DFT results

[HSE06 hybrid DFT] Ca₂ZnO₃ [P3̄m1]: computed smallest direct gap = 4.831 eV
[DFT (PBEsol)] CaZn₂O₃ [P3m1], under 6 GPa pressure: mean electron mass = 0.23 m_e
[HISS] Ni2In-type MnNiSi, under 1.5 GPa pressure (remark: doubtful): volume = 12.3 Å³/atom
[r2SCAN meta-GGA] SrAg₆As₂ [P4/mmm], under 3 GPa pressure: lattice constant a = 4.188 Å, lattice constant c = 9.930 Å, density = 8.434 g/cm³, mean distance to the nearest neighbour = 2.780 Å, shortest distance from As to its first shell of neighbours = 2.661 Å, longest distance from As to its first shell of neighbours = 2.675 Å
[r2SCAN meta-GGA] Ru₄CoPtAl₆ [P4/mmm], -1% equibiaxial strain in (001): volume = 13.0 Å³/atom
[r²SCAN+D3(BJ)] Sc2CI2 [R-3m], started as R-3m: computed smallest direct gap = 1.371 eV
[MVS] CsKCa2Bi2 [P4mm]: onset of strong absorption (10 per μm) = 2.696 eV, reflectance at 589 nm = 21.76 %, refractive index at 589 nm = 2.749, extinction coefficient at 589 nm = 0.000, refractive index at 193 nm = 1.122, extinction coefficient at 193 nm = 1.117
[DFT (PBEsol)] HfMnIrGe [F4̄3m], lattice parameters set to TiMnIrGe values (remark: doubtful): mean electron mass = 1.25 m_e
[DFT-LDA] Mn₅Pt₄Au [P4/mmm], FM (remark: doubtful: it includes the strain energy of another functional's geometry): energy of formation = 0.01 eV/atom
[optPBE-vdW] Lu₃O [P6₃22]: density of states within about 0.2 eV of the Fermi level = 1.072 states/eV per atom
[GFN1-xTB (tight binding)] WMo₂S₂Se₄ [Cm], -2.4% equibiaxial strain in (001) (remark: doubtful: it relaxed to a cell whose proportions differ from the given one's by over 8%): volume = 18.1 Å³/atom
[r2SCAN meta-GGA] FrNa₂Ag₃Sb₂ [R3̄m] (remark: doubtful: it relaxed to a cell whose proportions differ from the given one's by over 8%): energy of formation = -0.37 eV/atom
[r²SCAN+rVV10] Ni7Ag [Fm-3m], on the lattice of Cu7Ag: density of states within about 0.2 eV of the Fermi level = 1.236 states/eV per atom, spin polarisation near the Fermi level = -79.01 %, largest spin moment on one atom = 0.852 μB
[DFT (PBEsol)] CoPtPd₂ [I4̄m2]: density of states within about 0.2 eV of the Fermi level = 1.155 states/eV per atom, mean Fermi velocity = 3.064 10⁵ m/s, spin polarisation near the Fermi level = -43.89 %, largest spin moment on one atom = 2.047 μB
[HSE06 hybrid DFT] La₂NiTiO₆ [R3̄] (remark: not the ground state): net moment = 0.20 μB/atom
[r2SCAN meta-GGA] LuGa₂Al₂ [I4/mmm], -1% equibiaxial strain in (001) (remark: doubtful): lattice constant c = 11.22 Å
[MACE-MPA-0 (machine-learned potential)] Ba₂Ca₄TiO₈ [I4/mmm]: volume = 16.9 Å³/atom
[HSE06 hybrid DFT] Ba₂LuGaAu₂Te₆ [C2/m]: computed smallest direct gap = 0.249 eV
[r2SCAN meta-GGA] Rb₂CdGe [Cmcm]: hole mass (harmonic mean over directions) = 1.130 m_e
[r2SCAN meta-GGA] ZrVN2 [P3m1]: energy of formation = -1.50 eV/atom
[vdW-DF2] Ba₂LaNbO₆ [C2/m]: energy of formation = -3.45 eV/atom
[HISS] TiZrTaSe₆ [P3m1]: density of states within about 0.2 eV of the Fermi level = 0.273 states/eV per atom
[DFT (PBEsol)] Cd₂ZnSb₂ [P3m1], lattice parameters set to Mg₂ZnSb₂ values: bulk modulus = 62 GPa
[PET-OMat-S (machine-learned potential)] Be₈ZrTa₃ [Fmmm]: lowest optical phonon at the zone centre (negative if imaginary) = 49.42 cm⁻¹
[HSE06 hybrid DFT] LiFe2B2 [I4/mmm] (remark: doubtful: it includes the strain energy of another functional's geometry): energy of formation = 0.18 eV/atom
[HSE06 hybrid DFT] In₂Al₃N₅ [C2/m], (001) plane strained biaxially by +2%, remaining dimensions unchanged: computed band gap = 3.03 eV
[MACE-MPA-0 (machine-learned potential)] CsCl-type cobalt monosilicide [Pm3̄m], -3% equibiaxial strain in (001): energy relative to the unstrained cell = 5.987 meV/atom, mean in-plane stress, positive in tension = -2.967 GPa
[r2SCAN meta-GGA] ZnTa₄In₅ [P4/mmm], lattice parameters set to ZnZr₄In₅ values: density of states within about 0.2 eV of the Fermi level = 0.747 states/eV per atom
[DFT (PBEsol)] Co₃Ni₅ [I4̄m2]: lowest optical phonon at the zone centre (negative if imaginary) = 164.1 cm⁻¹
[DFT-LDA] HfZrV2N4 [R3m]: density of states within about 0.2 eV of the Fermi level = 0.609 states/eV per atom
[WC] D022 vanadium trialuminide, shear strain of +1.2% between the [100] and [001] directions: density of states within about 0.2 eV of the Fermi level = 0.249 states/eV per atom, mean Fermi velocity = 1.997 10⁵ m/s
[rVV10] C4H12CuN2O6 [C2/c]: lowest optical phonon at the zone centre (negative if imaginary) = 50.63 cm⁻¹